First-principles data

When Ge$_{C}$ in monoclinic ZnCN$_2$ (zinc cyanamide) (space group C2, #5) (1 in 8) is calculated with PBEsol, the substitution energy is 3.08 eV.
We ran LDA on Vac$_{Ge}^{×}$ (5-fold site) in orthorhombic Ge$_3$N$_8$Zr$_3$ (space group Imm2, #44) (28-atom cell, from the pure elements) (remark: doubtful: it includes the strain energy of another functional's geometry) and found that its formation energy is 3.24 eV.
We ran r2SCAN+D3(BJ) on In$_{Sn}$ (site 3 of 4) in trigonal S$_7$Se$_3$Sn$_4$Ta (space group P3m1, #156) (1 in 12) and found that its lattice constant a is 3.641 Å, its lattice constant c is 30.21 Å, its mean distance from the doped site to its 6 nearest neighbours is 2.662 Å and its change in volume per atom is -0.218 %.
We ran HSEsol on the tetragonal AlGa$_3$La(100) surface (space group I4mm, #107) (11.2 Å film) and found that its work function is 3.85 eV.
When the orthorhombic Ag$_2$SnTe$_3$(110) surface (space group Cmc2$_1$, #36) (20.2 Å film) is calculated with r2SCAN, the surface energy is 0.25 J/m2.
When the Heusler DyInPd$_2$(110) surface (4.7 Å film) is calculated with GAM, the magnetic moment is 1.11 μB/atom.
We ran PBEsol on the rhombohedral CNbTi(11$\bar{2}$0) surface (space group R3m, #160) (7.7 Å film) and found that its density of states within about 0.2 eV of the Fermi level is 0.927 states/eV per atom.
We ran optB88-vdW on the cubic AlCuPtTi(110) surface (space group F$\bar{4}$3m, #216) (6.5 Å film) (remark: doubtful: it includes the strain energy of another functional's geometry) and found that its surface energy is 1.76 J/m2.
We ran PBEsol on Ca3Cu3Ga6Sn2Si (space group C2) and found that its density of states within about 0.4 eV of the Fermi level is 0.232 states/eV per atom.
We ran vdW-DF2 on trigonal CdHg$_5$Se$_6$ (space group P31m, #157) and found that its volume is 31.9 Å³/atom.
We ran HSEsol on In2AsPS6 (space group Imm2) (remark: doubtful: it includes the strain energy of another functional's geometry) and found that its energy of mixing from InPS3 and InAsS3 in the Immm structure is 1.760 meV/atom.
When the orthorhombic CGe$_2$Si$_2$(100) surface (space group Imm2, #44) (7.1 Å film) is calculated with AM05 (remark: doubtful: the cells may differ in a second way, such as a distortion that only some of them made, so their differences needn't come from the stated change), the density of states within about 0.2 eV of the Fermi level is 0.239 states/eV per atom.